Calculated properties

r2SCAN+rVV10 predicts that palladium ditelluride (0001) grown on MnIr(110) has a work of separation of 2.69 J/m2, a smallest cross-interface atomic separation of 2.52 angstrom and a contact potential difference Φ(PdTe2) − Φ(MnIr) of 0.00729 eV.
r2SCAN+rVV10 gives CaMg2Bi2(0001) grown on cesium zirconium chloride (111) a work of separation of 0.265 J/m2, a smallest cross-interface atomic separation of 2.67 angstrom and an interface dipole barrier of 0.757 eV.
r2SCAN+rVV10 predicts that Pnma Sb2Se3(101) on I-42d CuGaSe2(110) has a work of separation of 0.246 J/m2, a smallest cross-interface atomic separation of 2.47 angstrom and an interface dipole barrier of -0.377 eV.
r2SCAN+rVV10 gives tantalum nitride (10-10) (P-6m2) grown on TaRu(101) a work of separation of 3.12 J/m2, a smallest cross-interface atomic separation of 2.03 angstrom and a contact potential difference Φ(TaN) − Φ(TaRu) of 0.864 eV.
r2SCAN+rVV10 predicts that I-4 Ni3P(101) on Fddd TiSi2(010) has a work of separation of 3.82 J/m2, a smallest cross-interface atomic separation of 2.19 angstrom and a contact potential difference Φ(Ni3P) − Φ(TiSi2) of 0.689 eV.
r2SCAN+rVV10 gives gold(100) grown on tin monoxide (001), fit 2 (remark: this method failed a lab check: work of separation) a work of separation of 1.26 J/m2.
r2SCAN+rVV10 predicts that YCu5(0001) grown on PdCoO2(0001) has a work of separation of 5.13 J/m2, a smallest cross-interface atomic separation of 2.57 angstrom and a contact potential difference Φ(YCu5) − Φ(PdCoO2) of -0.420 eV.
r2SCAN+rVV10 predicts that I-42d CdSnAs2(100) on Cmce Ba2PdF6(100) has a work of separation of 0.410 J/m2, a smallest cross-interface atomic separation of 2.16 angstrom and an interface dipole barrier of -0.756 eV.
r2SCAN+rVV10 predicts that hexagonal cadmium selenide (11-20) grown on strontium germanate (10-1), fit 2 has a work of separation of 0.546 J/m2, a smallest cross-interface atomic separation of 2.21 angstrom and an interface dipole barrier of 0.747 eV.
r2SCAN+rVV10 gives Fm-3m LaMg3(100) on Pm-3m BaMoO3(100) a work of separation of 2.37 J/m2, a smallest cross-interface atomic separation of 2.14 angstrom and a contact potential difference Φ(LaMg3) − Φ(BaMoO3) of -0.162 eV.
r2SCAN+rVV10 predicts that nickel monoaluminide (110) grown on ruthenium aluminide (100), fit 3 has a work of separation of 4.46 J/m2, a smallest cross-interface atomic separation of 2.42 angstrom and a contact potential difference Φ(NiAl) − Φ(RuAl) of 0.311 eV.
r2SCAN+rVV10 gives lanthanum oxybromide (001) grown on dysprosium oxide (110) a work of separation of 0.321 J/m2, a smallest cross-interface atomic separation of 3.04 angstrom and an interface dipole barrier of -0.0108 eV.
r2SCAN+rVV10 predicts that sodium(110) grown on ZrW2(111) has a work of separation of 1.66 J/m2, a smallest cross-interface atomic separation of 2.99 angstrom and a contact potential difference Φ(Na) − Φ(ZrW2) of -2.17 eV.
r2SCAN+rVV10 gives R-3m KErS2(0001) on F-43m ZnSe(111)A, fit 2 a work of separation of 0.344 J/m2, a smallest cross-interface atomic separation of 3.21 angstrom and an interface dipole barrier of -1.73 eV.
r2SCAN+rVV10 predicts that P63/mmc MoS2(0001) on Pnma GdGaO3(110) has a work of separation of 0.406 J/m2, a smallest cross-interface atomic separation of 2.85 angstrom and an interface dipole barrier of -0.164 eV.
r2SCAN+rVV10 gives copper diselenide (001) grown on Cu3Al(001) a work of separation of 1.83 J/m2, a smallest cross-interface atomic separation of 2.37 angstrom and a contact potential difference Φ(CuSe2) − Φ(Cu3Al) of 0.710 eV.
r2SCAN+rVV10 gives iridium(111) grown on Ti3B4(001) a work of separation of 4.86 J/m2, a smallest cross-interface atomic separation of 2.43 angstrom and a contact potential difference Φ(Ir) − Φ(Ti3B4) of 1.82 eV.
r2SCAN+rVV10 predicts that thorium dioxide (110) grown on zinc silicon arsenide (110) has a work of separation of 1.52 J/m2, a smallest cross-interface atomic separation of 1.67 angstrom and an interface dipole barrier of -3.30 eV.
r2SCAN+rVV10 predicts that LaMg(100) grown on Ti2AlN(0001) has a work of separation of 2.56 J/m2, a smallest cross-interface atomic separation of 2.85 angstrom and a contact potential difference Φ(LaMg) − Φ(Ti2AlN) of -2.32 eV.
r2SCAN+rVV10 predicts that dicalcium germanide (011) grown on tantalum(V) nitride (001) has a work of separation of 2.14 J/m2, a smallest cross-interface atomic separation of 2.30 angstrom and an interface dipole barrier of -0.496 eV.
r2SCAN+rVV10 predicts that sodium yttrium sulfide (0001) grown on magnesium antimonide (10-11), fit 2 has a work of separation of 0.617 J/m2, a smallest cross-interface atomic separation of 2.49 angstrom and an interface dipole barrier of -2.51 eV.
r2SCAN+rVV10 predicts that I-42m Cu2CdSiTe4(001) on Fm-3m CaS(100) has a work of separation of 0.488 J/m2, a smallest cross-interface atomic separation of 2.26 angstrom and an interface dipole barrier of 1.02 eV.
r2SCAN+rVV10 gives Fm-3m Li2S(110) on Fm-3m ThO2(110), fit 3 a work of separation of 1.41 J/m2, a smallest cross-interface atomic separation of 1.95 angstrom and an interface dipole barrier of 2.18 eV.
r2SCAN+rVV10 predicts that lanthanum phosphide (100) grown on cubic germanium telluride (100), fit 2 has a work of separation of 0.753 J/m2, a smallest cross-interface atomic separation of 2.46 angstrom and an interface dipole barrier of -0.961 eV.
r2SCAN+rVV10 predicts that PZT 50/50 (110) [perovskite (100)] grown on CaMg2Bi2(0001) has a work of separation of 1.31 J/m2, a smallest cross-interface atomic separation of 2.03 angstrom and an interface dipole barrier of -0.866 eV.
r2SCAN+rVV10 predicts that Co2FeAl(111) grown on thallium indium disulfide (0001) (remark: this method failed a lab check: work of separation) has a work of separation of 1.36 J/m2.
r2SCAN+rVV10 gives silver gallium selenide (101) grown on titanium dioxide (110) (P42/mnm) a work of separation of 0.598 J/m2, a smallest cross-interface atomic separation of 1.94 angstrom and an interface dipole barrier of 0.600 eV.
r2SCAN+rVV10 predicts that calcium tungstate (101) grown on hexagonal boron nitride (0001) has a work of separation of 0.366 J/m2, a smallest cross-interface atomic separation of 2.67 angstrom and an interface dipole barrier of 0.228 eV.
r2SCAN+rVV10 predicts that NdGa2(10-12) grown on titanium nitride (100) has a work of separation of 1.66 J/m2, a smallest cross-interface atomic separation of 2.03 angstrom and a contact potential difference Φ(NdGa2) − Φ(TiN) of 1.50 eV.
r2SCAN+rVV10 gives HoNiSb(100) grown on germanium(100) a work of separation of 1.79 J/m2, a smallest cross-interface atomic separation of 2.23 angstrom and an interface dipole barrier of -0.714 eV.
r2SCAN+rVV10 predicts that P63/mmc MnSb(10-10) on R-3m NaN3(11-20) (remark: this method failed a lab check: work of separation) has a work of separation of 0.302 J/m2.
r2SCAN+rVV10 gives Zr3AlN(001) grown on Ti4O5(101) a work of separation of 2.90 J/m2, a smallest cross-interface atomic separation of 2.08 angstrom and a contact potential difference Φ(Zr3AlN) − Φ(Ti4O5) of 0.466 eV.